1. SrNiGe₂ (space group Cmmm, #65), (100) facet, 4.1 Å film: DFT (r2SCAN) DOS within ~0.2 eV of EF 0.539 states/eV per atom
2. CaNiAgGe (space group P4/nmm, #129), (100) facet, 7.9 Å film: hybrid DFT (HSE06) DOS within ~0.2 eV of EF 0.287 states/eV per atom
3. Sr2PtIn6 (space group P-3m1), (10-10) surface, 22.8 Å film: DFT (PBEsol) DOS within ~0.2 eV of EF 0.537 states/eV per atom
4. Hf2GaN (space group R3m): r2SCAN+D3(BJ)-ATM DOS within ~0.2 eV of EF 0.326 states/eV per atom, mean Fermi speed 5.602 10⁵ m/s
5. NaO3 (space group Imm2), (110) surface, 13.4 Å film: TM (remark: doubtful: the cells may differ in a second way, such as a distortion that only some of them made, so their differences needn't come from the stated change) DOS within ~0.2 eV of EF 0.287 states/eV per atom
6. Hf₂Ti₂N₃ (space group C2/m, #12), (001) facet, 5.1 Å film: DFT (PBEsol) DOS within ~0.2 eV of EF 0.901 states/eV per atom
7. WPd₄ (space group R3̄m, #166), (101̄1) facet, 9.5 Å film: hybrid DFT (HSE06) DOS within ~0.2 eV of EF 0.836 states/eV per atom
8. Hf₃Au₂CuAl₃ (space group P6̄2m, #189), (101̄0) facet, 5.8 Å film: hybrid DFT (HSE06) DOS within ~0.2 eV of EF 0.671 states/eV per atom
9. TiNiGa (space group P6̄2m, #189): DFT (PBEsol) DOS within ~0.2 eV of EF 0.652 states/eV per atom
10. Ca₂GaSi (space group Amm2, #38): vdW-DF-cx DOS within ~0.2 eV of EF 0.332 states/eV per atom, mean Fermi speed 4.212 10⁵ m/s
11. Au₈Sb, film with its surfaces parallel to the (110) planes, about 13 Å thick: HISS DOS within ~0.2 eV of EF 0.286 states/eV per atom
12. YFe₂Ge₂ (space group I4/mmm, #139): TM DOS within ~0.2 eV of EF 0.694 states/eV per atom, spin polarization ratio near the Fermi energy -45.80 %, maximum local spin moment 0.847 μB